| Compound | Symmetry | Theory | 3p orbital population per Cl atom (occupied states) | Barycentre of the filled part of the Cl 3p band referenced to the valence band edge E_v [eV] |
|---|---|---|---|---|
| CsMo3I3Cl4 | P-31c | r²SCAN+U+rVV10 | 5.2 | -4.45 |